First-principles data

crystal, case, method, remark, ΔG⦵ at 25 °C [kJ/mol]
"aqueous conversion of [Pb(C2H4NO2)(H2O)3]⁺ (roughly square pyramidal, singlet, ligand bound by 1 amine N and 1 carboxyl O) to [Pb(C2H4NO2)(H2O)]⁺ (trigonal pyramidal, singlet, ligand bound by 1 amine N and 1 carboxyl O)", "balanced by liquid water; ligand, in any protonation state: glycinate", r2SCAN-D4/SMD//B3LYP-D4 with no outer waters, not checked against measurements, -4.0
"aqueous conversion of [Cu(C6H15NO3)(H2O)]⁺ (roughly tetrahedral, singlet, ligand bound by 2 alcohol OH and 1 amine N, protonated at alcohol O and coordinated alcohol O ×2) to [Cu(C6H15NO3)]⁺ (tetrahedral, singlet, ligand bound by 3 alcohol OH and 1 amine N, protonated at coordinated alcohol O ×3)", "balanced by liquid water; ligand, in any protonation state: triethanolamine", PBE0-D3(BJ)/SMD//B3LYP-D4 with no outer waters, not checked against measurements, 16.5
"aqueous conversion of [NbO(OH)2(H2O)3]⁺ (distorted octahedral, singlet) to [NbO(OH)2(H2O)2]⁺ (trigonal bipyramidal, singlet)", atom balance closed with H2O(liq), r2SCAN-D4/SMD//B3LYP-D4 with no outer waters, not checked against measurements, 21.5
"aqueous conversion of [In(C2O4)2(H2O)2]⁻ (distorted octahedral, singlet, ligand bound by 4 carboxyl O) to [In(C2O4)2(H2O)3]⁻ (pentagonal bipyramidal, singlet, ligand bound by 4 carboxyl O)", "balanced by liquid water; ligand, in any protonation state: oxalate", PBE0-D3(BJ)/SMD//B3LYP-D4 with no outer waters, not checked against measurements, 18.5
"aqueous conversion of [Co(C2H3N4)(H2O)5]⁺ (octahedral, quartet, ligand bound by 1 ring N) to [Co(C2H4N4)(OH)(H2O)4]⁺ (octahedral, quartet, ligand bound by 1 ring N, protonated at ring N)", "balanced by liquid water; ligand, in any protonation state: 3-amino-1,2,4-triazole", r2SCAN-D4/SMD//B3LYP-D4 with no outer waters, not checked against measurements, 0.4
"the aqueous conversion of [Zr(C2H5NO2)(OH)2(H2O)4]²⁺ (distorted dodecahedral, singlet, ligand bound by 2 carboxyl O, protonated at amine N) to [Zr(C2H5NO2)(OH)2(H2O)3]²⁺ (octahedral, singlet, ligand bound by 1 carboxyl O, protonated at amine N)", "balanced by liquid water; ligand, in any protonation state: glycinate", r2SCAN-D4/SMD//B3LYP-D4 with no outer waters, not checked against measurements, 7.0
"aqueous conversion of [Pb(C2H4NO2)(H2O)3]⁺ (square pyramidal, singlet, ligand bound by 1 amine N and 1 carboxyl O) to [Pb(C2H4NO2)(H2O)2]⁺ (seesaw, singlet, ligand bound by 1 amine N and 1 carboxyl O)", "balanced by liquid water; ligand, in any protonation state: glycinate", ωB97M-V/SMD//B3LYP-D4 with 12 explicit outer waters and a learned potential's vibrations, not checked against measurements; unsure by about 10 kJ/mol, 8.0
"aqueous conversion of [Fe(NH3)3(OH)(H2O)2]²⁺ (octahedral, sextet) to [Fe(NH3)3(OH)(H2O)2]²⁺ (octahedral, doublet)", -, LC-ωPBE-D3(BJ)/SMD//B3LYP-D4 with no outer waters, not checked against measurements, 29.3
"aqueous conversion of [Ta(C3H2O4)(C3H3O4)(OH)2(H2O)] (distorted octahedral, singlet, ligand bound by 3 carboxyl O, protonated at carboxyl O) to [Ta(C3H2O4)2(OH)(H2O)] (octahedral, singlet, ligand bound by 4 carboxyl O)", "balanced by liquid water; ligand, in any protonation state: malonate", ωB97M-V/SMD//B3LYP-D4 with no outer waters, not checked against measurements, 2.0
"aqueous conversion of [Hg(C3H4N2)(H2O)5]²⁺ (distorted octahedral, singlet, ligand bound by 1 ring N, protonated at ring N) to [Hg(C3H4N2)(H2O)3]²⁺ (seesaw, singlet, ligand bound by 1 ring N, protonated at ring N)", "balanced by liquid water; ligand, in any protonation state: pyrazole", ωB97M-V/SMD//B3LYP-D4 with no outer waters, not checked against measurements, 2.7
"aqueous conversion of [Cr(OH)4(H2O)2]⁻ (octahedral, quartet) to [Cr(OH)4(H2O)]⁻ (square pyramidal, quartet)", atom balance closed with H2O(liq), ωB97M-V/SMD//B3LYP-D4 with no outer waters, not checked against measurements, 20.5
"aqueous conversion of [Al(C2H5O7P2)(H2O)4] (octahedral, singlet, ligand bound by 2 phosphoryl O, protonated at alcohol O and phosphoryl O) to [Al(C2H6O7P2)(OH)(H2O)3] (octahedral, singlet, ligand bound by 2 phosphoryl O, protonated at alcohol O and phosphoryl O ×2)", "balanced by liquid water; ligand, in any protonation state: 1-hydroxyethane-1,1-diphosphonate", LC-ωPBE-D3(BJ)/SMD//B3LYP-D4 with no outer waters, not checked against measurements, 5.9
"the aqueous conversion of [Cd(H3SiO4)(H2O)5]⁺ (octahedral, singlet, ligand bound by 1 O, protonated at O ×3) to [Cd(H3SiO4)(H2O)4]⁺ (trigonal bipyramidal, singlet, ligand bound by 1 O, protonated at O ×3)", "balanced by liquid water; ligand, in any protonation state: silicate", r2SCAN-D4/SMD//B3LYP-D4 with no outer waters, not checked against measurements, 10.9
"the aqueous conversion of [Zn(NH2OH)(OH)(H2O)4]⁺ (octahedral, singlet, ligand bound by 1 amine N, protonated at O on N) to [Zn(NH2OH)(OH)(H2O)3]⁺ (trigonal bipyramidal, singlet, ligand bound by 1 amine N, protonated at O on N)", "balanced by liquid water; ligand, in any protonation state: hydroxylamine", LC-ωPBE-D3(BJ)/SMD//B3LYP-D4 with no outer waters, not checked against measurements, 1.0
"aqueous conversion of [RuF(H2O)5]³⁺ (octahedral, triplet) to [RuF(H2O)5]³⁺ (octahedral, singlet)", -, PBE0-D3(BJ)/SMD//B3LYP-D4 with no outer waters, not checked against measurements, 80.9
"aqueous conversion of [Hf(C4H3O6)(OH)2(H2O)]⁻ (distorted octahedral, singlet, ligand bound by 1 alcohol O and 2 carboxyl O, protonated at alcohol O) to [Hf(C4H4O6)(OH)3]⁻ (octahedral, singlet, ligand bound by 1 alcohol OH and 2 carboxyl O, protonated at alcohol O and coordinated alcohol O)", "balanced by liquid water; ligand, in any protonation state: L-tartrate", LC-ωPBE-D3(BJ)/SMD//B3LYP-D4 with no outer waters, not checked against measurements, 4.8
"aqueous conversion of [Co(C2HO4)(H2O)5]⁺ (octahedral, quartet, ligand bound by 1 carboxyl O, protonated at carboxyl O) to [Co(C2HO4)(H2O)4]⁺ (octahedral, quartet, ligand bound by 2 carboxyl O, protonated at carboxyl O)", "balanced by liquid water; ligand, in any protonation state: oxalate", LC-ωPBE-D3(BJ)/SMD//B3LYP-D4 with no outer waters, not checked against measurements, -15.5
"aqueous conversion of [CeF3(H2O)5]⁺ (dodecahedral, singlet) to [CeF3(H2O)4]⁺ (pentagonal bipyramidal, singlet)", atom balance closed with H2O(liq), LC-ωPBE-D3(BJ)/SMD//B3LYP-D4 with no outer waters, not checked against measurements, -7.8
"the aqueous conversion of [Y(NH2OH)(H2O)7]³⁺ (square antiprismatic, singlet, ligand bound by 1 O on N, protonated at amine N) to [Y(NH2OH)(H2O)8]³⁺ (tricapped trigonal prismatic, singlet, ligand bound by 1 O on N, protonated at amine N)", "balanced by liquid water; ligand, in any protonation state: hydroxylamine", r2SCAN-D4/SMD//B3LYP-D4 with no outer waters, not checked against measurements, 8.3
"aqueous conversion of [In(NH3)4(H2O)2]³⁺ (octahedral, singlet) to [In(NH3)4(H2O)]³⁺ (trigonal bipyramidal, singlet)", atom balance closed with H2O(liq), r2SCAN-D4/SMD//B3LYP-D4 with no outer waters, not checked against measurements, 25.8
"aqueous conversion of [Sc(C4H4O6)(H2O)4]⁺ (pentagonal bipyramidal, singlet, ligand bound by 1 alcohol OH and 2 carboxyl O, protonated at alcohol O and coordinated alcohol O) to [Sc(C4H4O6)(H2O)3]⁺ (octahedral, singlet, ligand bound by 1 alcohol OH and 2 carboxyl O, protonated at alcohol O and coordinated alcohol O)", "balanced by liquid water; ligand, in any protonation state: L-tartrate", r2SCAN-D4/SMD//B3LYP-D4 with no outer waters, not checked against measurements, 15.5
"the aqueous conversion of [Cd(CH2N5)(H2O)5]⁺ (distorted octahedral, singlet, ligand bound by 1 ring N) to [Cd(CH2N5)(H2O)5]⁺ (octahedral, singlet, ligand bound by 1 ring N)", "ligand, in any protonation state: 5-aminotetrazolate", ωB97M-V/SMD//B3LYP-D4 with no outer waters, not checked against measurements, -1.2
"aqueous conversion of [Hf(C2H5O7P2)(OH)(H2O)3] (pentagonal bipyramidal, singlet, ligand bound by 3 phosphoryl O, protonated at alcohol O and phosphoryl O) to [Hf(C2H6O7P2)(OH)2(H2O)] (octahedral, singlet, ligand bound by 1 alcohol OH and 2 phosphoryl O, protonated at coordinated alcohol O and phosphoryl O ×2)", "balanced by liquid water; ligand, in any protonation state: 1-hydroxyethane-1,1-diphosphonate", r2SCAN-D4/SMD//B3LYP-D4 with no outer waters, not checked against measurements, 2.5
conversion of singlet octahedral [GaCl2(H2O)4]⁺ to singlet trigonal bipyramidal [GaCl2(H2O)3]⁺ in aqueous solution, atom balance closed with H2O(liq), PBE0-D3(BJ)/SMD//B3LYP-D4 with no outer waters, not checked against measurements, 9.0
"aqueous conversion of [Co(NH3)5(H2O)]²⁺ (octahedral, quartet) to [Co(NH3)5]²⁺ (trigonal bipyramidal, quartet)", atom balance closed with H2O(liq), LC-ωPBE-D3(BJ)/SMD//B3LYP-D4 with no outer waters, not checked against measurements, 4.4
"aqueous conversion of [In(NH3)3(H2O)3]³⁺ (octahedral, singlet) to [In(NH3)3(H2O)4]³⁺ (pentagonal bipyramidal, singlet)", atom balance closed with H2O(liq), ωB97M-V/SMD//B3LYP-D4 with no outer waters, not checked against measurements, 21.1
"the aqueous conversion of [RuF5(H2O)]²⁻ (octahedral, doublet) to [RuF5]²⁻ (square pyramidal, quartet)", balanced by liquid water, PBE0-D3(BJ)/SMD//B3LYP-D4 with no outer waters, not checked against measurements, 26.1
"aqueous conversion of [Zn(CH5N)(H2O)5]²⁺ (octahedral, singlet, ligand bound by 1 amine N) to [Zn(CH5N)(H2O)4]²⁺ (trigonal bipyramidal, singlet, ligand bound by 1 amine N)", "balanced by liquid water; ligand, in any protonation state: methylamine", ωB97M-V/SMD//B3LYP-D4 with no outer waters, not checked against measurements, 3.9
"aqueous conversion of C10H17N2O8⁺ (singlet, protonated at amine N ×2 and carboxyl O ×3) to C10H17N2O8⁺ (singlet, closed by a hydrogen bond from an acidic OH to another of its oxygens, protonated at amine N and carboxyl O ×4)", "ligand, in any protonation state: ethylenediaminetetraacetate", ωB97M-V/SMD//B3LYP-D4 with 12 explicit outer waters and a learned potential's vibrations, not checked against measurements; unsure by about 10 kJ/mol, 9.0
"aqueous conversion of [CoF(H2O)5]²⁺ (octahedral, singlet) to [CoF(H2O)5]²⁺ (octahedral, quintet)", -, r2SCAN-D4/SMD//B3LYP-D4 with no outer waters, not checked against measurements, 12.9
"aqueous conversion of [Zr(C2H5O2)(OH)3(H2O)] (distorted octahedral, singlet, ligand bound by 1 alcohol O and 1 alcohol OH, protonated at coordinated alcohol O) to [Zr(C2H5O2)(OH)3(H2O)2] (octahedral, singlet, ligand bound by 1 alcohol O, protonated at alcohol O)", "balanced by liquid water; ligand, in any protonation state: ethylene glycol", PBE0-D3(BJ)/SMD//B3LYP-D4 with no outer waters, not checked against measurements, 13.3
"aqueous conversion of [SiF3(OH)(H2O)] (trigonal bipyramidal, singlet) to [SiF3(OH)] (tetrahedral, singlet)", atom balance closed with H2O(liq), r2SCAN-D4/SMD//B3LYP-D4 with no outer waters, not checked against measurements, -9.6